C<sub>16</sub>H<sub>10</sub>Cl<sub>4</sub>O<sub>6</sub>Zn (P-1, no. 2)
functional: r2SCAN+rVV10 shifted to the HSE06 gap
optical absorption edge at 1 μm⁻¹ (direct transitions only): 4.56 eV
calculated onset energy in excess of the band gap E<sub>g</sub>: 0.28 eV
optical absorption edge at 10 μm⁻¹ (direct transitions only): 4.74 eV
α<sub>dir</sub>(589 nm): 0.00 per μm
ideal solar conversion efficiency of a 0.5 micron thick PV cell without phonon-assisted absorption: 0.0 %

Ba<sub>3</sub>Sr<sub>4</sub>(BO<sub>3</sub>)<sub>3</sub>F<sub>5</sub> (P6<sub>3</sub>mc, no. 186)
functional: r2SCAN
Pugh's ratio B/G: 1.94
longitudinal acoustic velocity: 5.10 km s⁻¹
transverse sound velocity: 2.82 km s⁻¹
v<sub>m</sub>: 3.14 km s⁻¹
Debye temperature: 382 K
κ<sub>ph</sub>,min: 1.0 W/(m·K)

NH4Eu(SO4)2 (P21/c)
functional: r2SCAN+rVV10
spontaneous magnetization: 0.43 T

Y2Ru5SnB2 (P4/mbm)
functional: r2SCAN
interband ε<sub>2</sub> at 3 eV: 16
interband ε<sub>2</sub> at 5 eV: 10

MgMnHfSe<sub>4</sub> (Imma, no. 74)
functional: r2SCAN
occupation n_3d per Mn atom: 5.3
centre of gravity of the occupied Mn 3d states with respect to the top of the valence band: -3.07 eV
occupation n_5d per Hf atom: 2.5
occupation n_4p per Se atom: 4.9
centre of gravity of the occupied Se 4p states with respect to the top of the valence band: -3.08 eV

K7(P6O18)(NO3)·H2O (P1)
functional: r2SCAN
E<sub>hull</sub>: 12 meV atom⁻¹
E<sub>coh</sub> per atom: 4.74 eV per atom
ρ: 2.47 g/cm3

Mg<sub>2</sub>PtCu (P4/mmm, no. 123)
functional: r2SCAN
perceptual lightness L*: 88
CIELAB red-green coordinate a*: 0.00
yellowness (b*): 2
C*: 2

Y<sub>2</sub>Pt<sub>3</sub>AgSn<sub>4</sub> (P-4m2, no. 115)
functional: r2SCAN
occupation n_5s per Sn atom: 1.4
Sn 5s-band center vs. E<sub>F</sub> (occupied states): -8.19 eV
occupation n_5p per Sn atom: 2.9
Sn 5p-band center vs. E<sub>F</sub> (occupied states): -3.57 eV